Simulation summary

* TiGa4O8 [C2/m, No. 12], at 4 GPa: r2SCAN mh* (harmonic average over directions) 3.147 m_0
* Pb3Cd5S7Te [Cm, No. 8]: WC calculated smallest direct gap 1.757 eV